| Formula | Symmetry | Case | Functional | Remark | Result |
|---|---|---|---|---|---|
| orthorhombic Ti₂SnGeO₈ | Cmmm | - | PET-OMAD-S (machine-learned potential) | without LO-TO splitting | highest Γ-point phonon frequency 770 cm^-1 |
| orthorhombic Zr₂CSi | Pmc2₁ | - | PET-MAD-S 1.6 (machine-learned potential) | - | cell volume per atom 14.7 Å³/atom |
| monoclinic Te₂SeSO₈ | Cm | - | r²SCAN | - | m_h* (harmonic average over directions) 3.288 m₀; highest Γ-point phonon frequency of the simulation cell 973.9 cm^-1 |
| CsTlCu2BrCl3 | P1 | - | r²SCAN | - | cell volume per atom 32.0 Å³/atom |
| monoclinic PtSnS₂Se | C2/m | - | rVV10 | - | density 5.979 g/cm3; ⟨d_NN⟩ 2.432 Å; length of lattice vector a 15.30 Å; unit cell dimension b 3.705 Å; unit-cell edge length c 9.588 Å; β angle of the conventional unit cell 111.0 deg |
| cubic Ti₂NbPt | Fm3̄m | - | HSE | - | theoretical energy gap 0.00 eV |
| CsSiTe3 | P-1 | - | r2SCAN-L | - | E_form -0.54 eV per atom |
| tetragonal KLaZr₂O₆ | P4/mmm | - | mBEEF | - | cell volume per atom 14.1 Å³/atom |
| monoclinic CsVS₂ | C2/c | - | SevenNet-l3i5 (machine-learned potential) | - | G_H 6.38 GPa; aggregate Young's modulus Y (VRH) 16.51 GPa; isotropic Poisson ratio (VRH) 0.295; polycrystalline longitudinal elastic wave velocity v_l 2.613 km s⁻¹; polycrystalline transverse sound velocity 1.410 km s⁻¹; θ_D from the mean sound velocity 147.4 K |
| trigonal ScSnIO₆ | P312 | - | r²SCAN | doubtful | effective mass of electrons 0.93 m₀ |
| orthorhombic LaYCu₂Al₆ | Amm2 | with the lattice vectors of LaYCu₂In₆ | GGA-PBEsol | - | theoretical energy gap 0.00 eV |
| tetragonal V₅RhSi₂ | P4̄m2 | with the lattice vectors of V₅RhGa₂ | GGA-PBEsol | - | bulk resistivity at room temperature 46.7 μΩ·cm |
| tetragonal RhIr₂Mg₃ | P4/mmm | - | HSE | without LO-TO splitting | highest Γ-point phonon frequency 343 cm^-1 |
| triclinic CaB₂ZrS₃O₃ | P1 | - | r²SCAN | doubtful | m_h* (harmonic average over directions) 1.259 m₀ |
| HfPdAgAl | F-43m | at 10 GPa | r²SCAN | - | length of lattice vector a 6.342 Å; density 10.93 g/cm3; ⟨d_NN⟩ 2.746 Å; min. Hf–1NN distance 2.746 Å; longest Hf bond length in the first coordination shell 2.746 Å; ΔV/V -5.646 % |
| rhombohedral MgZn₄SeTe₄ | R3m | at 1 gigapascals | OFR2 | - | theoretical energy gap 1.05 eV |